{"formula": "Ir2Rh", "sg": "P-3m1", "xc": "optB88-vdW", "density of states within about 0.2 eV of the Fermi level [states/eV per atom]": 1.020, "mean Fermi velocity [10⁵ m/s]": 6.160}
{"formula": "Mg2GaBiO6", "sg": "R3", "case": "neutral vacant gallium site (Va_Ga), 40-atom cell", "xc": "DFT (r2SCAN)", "net spin moment of the cell [μB]": 3, "largest spin moment on one atom [μB]": 0.629}
{"formula": "CoPdAs6", "sg": "C2/m", "xc": "r2SCAN+rVV10", "remark": "doubtful", "density of states within about 0.4 eV of the Fermi level [states/eV per atom]": 0.387}
{"formula": "KPbBi", "sg": "P63mc", "xc": "DFT (LDA)", "remark": "doubtful: the gap is so narrow that the bands may be crossed or inverted", "calculated smallest direct gap [eV]": 0.408}